Simulation summary

We ran r²SCAN on monoclinic Y2C3N6 (C2/m, no. 12) and found that its volume is 13 Å³ per atom.

When orthorhombic NbTaCo (Imma, no. 74) (keeping the NbTaV lattice) is calculated with GGA-PBEsol, the lowest optical phonon at the zone centre (negative if imaginary) is -48.27 cm⁻¹.

We ran HSE06+D3(BJ) on rhombohedral HfTeHBr (R3m, no. 160) and found that its mean electron mass is 0.45 electron masses.

We ran GGA-PBEsol on monoclinic Rb2YScSe4 (P2/m, no. 10) (uniaxial strain ∥ [001]: +2.4%, transverse dimensions constant) and found that its lowest optical phonon at the zone centre (negative if imaginary) is 57.74 cm⁻¹, its mean electronic relative permittivity is 6.097 and its long-wavelength refractive index (mean over directions) is 2.469.

When HfTaW4 (Cmmm) is calculated with PET-OMAD-S (machine-learned potential) (remark: without LO-TO splitting), the top optical phonon is 201 cm⁻¹.

When orthorhombic Fe2NiPd (Cmmm, no. 65) is calculated with r²SCAN, the bulk modulus is 182 GPa.

We ran r²SCAN on monoclinic Lu2NbBiO8 (C2, no. 5) and found that its hole mass (harmonic mean over directions) is 2.149 m_e.

We ran r²SCAN+SOC on rhombohedral HfZrVN2 (R3m, no. 160) (keeping the HfZrNbN2 lattice) and found that its density of states within about 0.2 eV of the Fermi level is 0.507 states/eV per atom.

When rhombohedral ordered Hg0.6Cd0.4Se (R3m, no. 160) is calculated with SevenNet-0 (machine-learned potential), the lowest optical phonon at the zone centre (negative if imaginary) is 16.64 cm⁻¹.

We ran r²SCAN on orthorhombic CoMnB (Fmmm, no. 69) and found that its theoretical band gap is 0.0 eV.

When La3AlC (Pm-3m) is calculated with GGA-PBEsol, the energy of formation is -0.2 eV per atom.

When CdSiN2 (R-3m) is calculated with GGA-PBEsol, the lowest optical phonon at the zone centre (negative if imaginary) is 116.3 cm⁻¹.

When tetragonal YPt2Cu (P4/mmm, no. 123) is calculated with MS2, the density of states within about 0.2 eV of the Fermi level is 0.163 states/eV per atom and the mean Fermi velocity is 6.540 10⁵ m/s.

When monoclinic CdMg2Zn2STe4 (Cm, no. 8) is calculated with HSE12, the volume is 30 Å³ per atom.

When InSbTe3 (R3m) (+3% shear strain between [1-100] and [0001]) is calculated with rVV10, the lowest optical phonon at the zone centre (negative if imaginary) is 33.18 cm⁻¹.

We ran r²SCAN on orthorhombic InAl3AsP3 (Amm2, no. 38) and found that its lowest optical phonon at the zone centre (negative if imaginary) is 62.12 cm⁻¹, its mean lattice thermal conductivity at 300 K is 31.30 W/(m K) and its mean lattice thermal conductivity at 300 K with a single isotope of each element is 31.35 W/(m K).

When cubic Mg2FeH6 (Fm-3m, no. 225) (at 5 GPa) is calculated with r²SCAN, the mean electron mass is 0.92 electron masses.

We ran HSE06 on orthorhombic Zn2SnO4 (Imma, no. 74) and found that its energy of formation is -1.4 eV per atom.

We ran r²SCAN on orthorhombic ordered VMo0.5W0.5 (Pmmm, no. 47) and found that its volume is 15 Å³ per atom.

When sinoite (Si2N2O) (-4.5% biaxial strain in (010), no Poisson relaxation) is calculated with HSE06, the theoretical band gap is 7.4 eV.

When orthorhombic VCu2 (Immm, no. 71) is calculated with HISS (remark: without LO-TO splitting), the top optical phonon is 269 cm⁻¹.

We ran GGA-PBEsol on orthorhombic LuTaN2O (Pmc2_1, no. 26) and found that its hole mass (harmonic mean over directions) is 0.635 m_e, its shear modulus (Hill average) is 94.58 GPa, its Young's modulus (Hill average) is 239.7 GPa, its Poisson's ratio (Hill average) is 0.267 and its longitudinal speed of sound in a polycrystal is 5.235 km/s.

We ran r²SCAN on monoclinic ZnGa2GeN4 (Pm, no. 6) and found that its volume is 11 Å³ per atom.

When orthorhombic Au3Ag4 (Immm, no. 71) (uniaxial strain ∥ [010]: +3.6%, transverse dimensions constant) is calculated with SOGGA, the density of states within about 0.2 eV of the Fermi level is 0.246 states/eV per atom, the energy relative to the unstrained cell is 10.96 meV/atom and the uniaxial stress, positive in tension is 5.727 GPa.